Compound & Symmetry & Case & experiment & Method & Remark & Result \\
\hline
SnGe3O8 & R-3 & - & - & PW91 & - & effective mass of electrons 0.15 mₑ \\
Ni3Fe & R-3m & at 6 GPa & Ni3Fe (phase not stated) at ambient pressure: ordered moment 2.91 μB (for Fe) & PBEsol & - & D(E) averaged from about 0.2 eV below to about 0.2 eV above E_F 1.214 states/eV per atom; mean Fermi velocity ⟨v_F⟩ 2.707 10⁵ m/s; spin polarization P close to the Fermi level -59.46 %; largest local magnetic moment (spin contribution) 2.281 μB \\
AuAlS2 & P-3m1 & - & - & PBEsol & doubtful: the gap is so narrow that the bands may be inverted & effective mass of electrons 0.32 mₑ \\
CrGd3Sb5 & P6_3/mcm, hexagonal & - & - & PBE+U & - & total magnetic moment per atom 2.06 Bohr magnetons per atom \\
ordered Al0.5In0.5Cu & P2/m, monoclinic & - & - & PBE & - & transverse elastic wave velocity in the polycrystal 1.661 km/s; Debye temperature Θ_D from the average sound velocity 219.9 K \\
tantalum disulphide & - & two-dimensional (2D) nanosheet & - & WC & - & D(E) averaged from about 0.2 eV below to about 0.2 eV above E_F 0.492 states/eV per atom \\
ordered Sc0.25Al0.75N & Pm, monoclinic & - & - & PBE & - & mass per unit volume 3.264 g/cm³; average nearest-neighbor distance 1.919 Å \\
MnBr2 & - & sheet, on the lattice of MnCl2 & - & PBEsol+U & without LO-TO splitting & maximum zone-center phonon frequency (no LO-TO splitting) 264 cm^-1 \\